Calculated properties

r2SCAN gives TaVFe2Sb2 [Pm] a hole mass (at 3° from a) of 0.78 m_e, a hole mass (along b) of 1.2 m_e and a hole mass (at 3° from the normal to the ab plane) of 1.5 m_e.
r2SCAN predicts that KEuPdO3 [C2/m] has a hole mass (along b) of 1.2 m_e, a hole mass (at 20° from c) of 15 m_e and a hole mass (at 20° from the normal to the bc plane) of 25 m_e.
r2SCAN predicts that HoScO3 [Pnma] has a hole mass (along b) of 0.64 m_e, a hole mass (along c) of 4.2 m_e and a hole mass (along a) of 4.9 m_e.
r2SCAN+U predicts that α-FeMoO4 has a hole mass (at 14° from the normal to the bc plane) of 11 m_e, a hole mass (along b) of 11 m_e and a hole mass (at 14° from c) of 13 m_e.
r2SCAN gives Li4PtIrO6 [C2] a hole mass (at 4° from a) of 3.0 m_e, a hole mass (along b) of 19 m_e and a hole mass (at 4° from the normal to the ab plane) of 30 m_e.
r2SCAN+U predicts that LiNiIrF6 [P42nm] has a hole mass (in the ab plane) of 13 m_e and a hole mass (along c) of 32 m_e.
r2SCAN+U+rVV10 predicts that TlMoHCl6 [P1] has a hole mass (along c) of 1.6 m_e, a hole mass (at 17° from [110]) of 9.2 m_e and a hole mass (at 5° from [1−10]) of 24 m_e.
r2SCAN+rVV10 gives Y4AgBiS8 [R3m] a hole mass (in the ab plane) of 3.0 m_e and a hole mass (along c) of 0.44 m_e.